Simulation summary

With HSE06, we obtain for MgPuI4 (P2/m) a theoretical E$_g$^dir of 0.42 eV. Calculations on Ba$_2$LaO$_5$Tl (Cmc2$_1$) with HSE06 yield a theoretical E$_g$^dir of 2.36 eV, a theoretical E$_g$ (with SOC) of 2.22 eV and a theoretical lowest direct bandgap including spin-orbit interaction of 2.35 eV. With HSE06, we obtain for double perovskite La$_2$MgO$_6$Zr a theoretical E$_g$^dir of 5.94 eV and a theoretical E$_g$ (with SOC) of 5.95 eV. With HSE06, we obtain for RbBaCrH6 (F-43m) a theoretical E$_g$^dir of 4.76 eV. Calculations on Ag$_2$F$_8$HfSr (Pmmm) with HSE06 yield a theoretical E$_g$^dir of 4.51 eV, a theoretical E$_g$ (with SOC) of 4.38 eV and a theoretical lowest direct bandgap including spin-orbit interaction of 4.43 eV. With HSE06, we obtain for Cl$_6$LiRbV (P312) a theoretical E$_g$^dir of 2.45 eV. With GW (G0W0 from r²SCAN), we obtain for Ba$_2$O$_3$Zn (C2/c) a theoretical E$_g$^dir of 4.87 eV, a quasiparticle weight at the valence band maximum of 0.76, a renormalisation factor Z at the conduction-band minimum of 0.83, a theoretical E$_g$ (with SOC) of 4.87 eV and a theoretical lowest direct bandgap including spin-orbit interaction of 4.87 eV. Calculations on Al2CrS4 (P-1) with HSE06 yield a theoretical E$_g$^dir of 2.46 eV.